Calculated properties

According to DFT-r2SCAN, Fe2Pd5Pt2 (space group C2/m) has an elastic stiffness C46 of -6.1 GPa.
At the DFT-r2SCAN level, La3Rh4Zn4 (space group Immm) shows an elastic stiffness C44 of 19.5 GPa, an elastic stiffness C55 of 7.5 GPa and an elastic stiffness C66 of 45.6 GPa.
According to DFT-r2SCAN, Cu₄Ni₃Sc₂ (space group Fmmm) (remark: elastically unstable) has an elastic stiffness C44 of 71.1 GPa, an elastic stiffness C55 of -61.6 GPa and an elastic stiffness C66 of 71.5 GPa.
At the DFT-r2SCAN level, Sc₃GeTe₂ (space group C2/c) shows an elastic stiffness C11 of 120 GPa, an elastic stiffness C12 of 36.1 GPa, an elastic stiffness C13 of 46.7 GPa, an elastic stiffness C22 of 132 GPa, an elastic stiffness C23 of 47.5 GPa and an elastic stiffness C33 of 117 GPa.